Calculations on N$_\text{O}$-C$_\text{O}$ in monoclinic hafnium dioxide (P2$_1$/c) (most stable geometry for each charge state) with DFT-r2SCAN (remark: not checked against measurements) yield a lowest of the three principal elastic dipole components, charge +1, Fermi level pinned to the VBM (positive = lattice dilation) of -5.0 eV, an intermediate principal double-force moment of the defect (elastic dipole, positive = expansive), charge +1, Fermi level at the top of the valence band of 2.4 eV and a maximum eigenvalue of the elastic dipole tensor P$_{ij}$ for q = +1 and E$_F$ = E$_{VBM}$ (positive = expansive) of 4.5 eV.